DFT results

Calculations on LiZn [Pm-3m] with DFT-LDA yield a D(E) averaged from about 0.2 eV below to about 0.2 eV above E_F of 0.293 states/eV per atom, a mean Fermi speed of 11.09 10⁵ m/s and a relative energy vs. the Fd-3m polymorph of 81.70 meV atom⁻¹. Calculations on Au3In3N2Bi2 [P4mm] with GGA-PBE yield a D(E) averaged from about 0.2 eV below to about 0.2 eV above E_F of 0.457 states/eV per atom. Calculations on AuCu3-type LaBi3 with AM05 yield a D(E) averaged from about 0.2 eV below to about 0.2 eV above E_F of 0.563 states/eV per atom. With DFT-LDA, we obtain for C49 TiSi2 [Cmcm] (+3% shear strain between [100] and [010]) a D(E) averaged from about 0.2 eV below to about 0.2 eV above E_F of 0.260 states/eV per atom, a ΔE vs. the undeformed cell of 4.819 meV atom⁻¹ and a shear stress τ of 3.761 GPa. With GGA-PBEsol, we obtain for Zr4CN3 [R-3m] (-1.2% biaxial strain in the (0001) plane) a D(E) averaged from about 0.2 eV below to about 0.2 eV above E_F of 0.285 states/eV per atom, a ΔE vs. the undeformed cell of 5.549 meV atom⁻¹ and a mean biaxial stress (tension positive) of -6.099 GPa. Calculations on Mn2FeNi [P4mm] (+4.5% uniaxial strain along [100]) with revPBE (remark: doubtful) yield a D(E) averaged from about 0.2 eV below to about 0.2 eV above E_F of 1.117 states/eV per atom, a mean Fermi speed of 3.017 10⁵ m/s, a DOS spin polarization near E_F of 12.30 % and a maximum local spin moment of 2.005 μB. Calculations on VWCN [R3m] (-1% uniaxial strain along [0001]) with r²SCAN yield a D(E) averaged from about 0.2 eV below to about 0.2 eV above E_F of 0.432 states/eV per atom, a mean Fermi speed of 4.576 10⁵ m/s, a ΔE vs. the undeformed cell of 1.226 meV atom⁻¹ and a uniaxial stress σ (positive in tension) of -3.687 GPa. Calculations on Ir with GGA-PBE yield a D(E) averaged from about 0.2 eV below to about 0.2 eV above E_F of 0.962 states/eV per atom, a mean Fermi speed of 7.589 10⁵ m/s, a Hill shear modulus of 223.7 GPa, a VRH-averaged elastic modulus E of 552.8 GPa, an elastic stiffness coefficient c11 of 588.2 GPa and an elastic stiffness coefficient c12 of 229.0 GPa. Experiment gives it a shear modulus of 210 GPa (fcc, 293 K), a Young's modulus of 528 GPa (fcc, 293 K), a C11 of 600 GPa (single crystal, 294 K) and a C12 of 242 GPa (fcc, 298 K). Calculations on L12 Pt3Sn [Pm-3m] with r²SCAN yield a D(E) averaged from about 0.2 eV below to about 0.2 eV above E_F of 0.281 states/eV per atom, a mean Fermi speed of 3.243 10⁵ m/s and a melting temperature of 1314 K. In experiments on it, the melting point is 1406 °C (approximate, congruent, thermal analysis). Calculations on KLaCd2O4 [P4/mmm] (+1% uniaxial strain along [100], other dimensions held) with PBE+D3 yield a D(E) averaged from about 0.2 eV below to about 0.2 eV above E_F of 0.084 states/eV per atom. Calculations on Ni3Cu3Sn2 [R-3m] (at 5 GPa) with GGA-PBEsol yield a D(E) averaged from about 0.2 eV below to about 0.2 eV above E_F of 0.451 states/eV per atom. Calculations on PtPdNi2Si4 [Pm] (+0.75% uniaxial strain along [010]) with RPBE yield a D(E) averaged from about 0.2 eV below to about 0.2 eV above E_F of 0.284 states/eV per atom.